Computed values

We ran r2SCAN+rVV10 on a single Mo adatom on Ru(0001) with Ag in a quarter of its top layer (remark: this method missed its lab check on metal adatoms; the slab's magnetism may be an artefact; the added element's arrangement is assumed) and found that its adsorption energy from the free atom (negative if bound) is -5.357 eV.
We ran DFT (r2SCAN) on a Zn atom (bonded to 4 O; 3.11 Å from the defect) at an O vacancy holding two H (charge +2; as one H on metal and a hydroxyl; the missing O was bonded to 1 In, 1 Ga and 1 Zn; nearest metals Ga at 1.6 Å, Zn at 2.0 Å, Zn at 3.0 Å, In at 3.0 Å and In at 3.6 Å) in InGaZnO₄ in a low-density amorphous state at 5.24 g/cm³ (remark: not checked against measurements; a learned potential made the glass; without the cell's charged background, about 0.2 eV higher per unit of positive charge; with the core hole its sign may differ) and found that its initial-state Zn 1s binding-energy shift (relative to its element's mean in the defect-free film) is 0.03 eV and its initial-state Zn 1s binding-energy shift (relative to the same atom without the defect) is 0.11 eV.
When TiO₂:Mg,Sb (α-PbO₂ type, 1 Mg_Ti + 2 Sb_Ti per 8 f.u.) (lowest in energy of the arrangements tried, cell shape and volume relaxed, space group C2) is calculated with r2SCAN+rVV10 (remark: not checked against measurements; the α-PbO2-type cell's phonons weren't tested), the mean bond length of Sb is 1.984 Å, the effective coordination number of Sb is 6, the mean bond length of Ti is 1.939 Å, the effective coordination number of Ti is 5.4, the mean bond length of Mg is 2.066 Å and the effective coordination number of Mg is 5.8.
When the reaction MoO2Cl2 → MoO2Cl* + Cl* at a full inhibitor layer of acetylacetone (enol) (bound by Hacac → C5H7O2* + ½ H2; 2.4 per nm²) on bare Pt(111) (1.67 nm² cell) is calculated with r2SCAN+rVV10 (remark: not checked against measurements; a higher saddle may lie on the way; an unconfirmed saddle; the inhibitors move aside, over an unknown barrier), the transition-state energy (relative to the separated reactants) is -0.57 eV, the activation barrier (from the adsorbed state) is 0.20 eV and the shift of the transition-state energy by the inhibitor (inhibited less uninhibited surface, each at its best site) is 1.02 eV.